Compound & Symmetry & System & Functional & Remark & Valence band maximum below the vacuum level [eV] \\
\hline
MgCdSeTe & Cc & (010) face, 17.6 Å film & optB86b-vdW & - & 5.82 \\
HgGaSbTe & R3m & (11$\bar{2}$0) face, 8.9 Å film & MS0 & - & 4.93 \\
Al$_2$S$_2$Se & C2/m & two-dimensional (2D) nanosheet, 1 layer & rVV10 & doubtful & 5.85 \\
TiSiO$_4$ & P$\bar{4}$2$_1$m & (100) face, 6.6 Å film & r²SCAN & - & 8.05 \\
TaMo3ReS10 & Cm & sheet, 1 layer & HSE06+D3(BJ) & - & 5.69 \\
MgCdSSe & Pmn2$_1$ & (110) face, 10.8 Å film & rev-vdW-DF2 & - & 6.18 \\
Cu2SnCl6 & R-3 & sheet, 2 layers & r2SCAN+rVV10 & - & 6.03 \\
SrZn$_2$F$_6$ (strontium zinc fluoride) & C2/m & (010) face, 6.0 Å film & HISS & - & 9.49 \\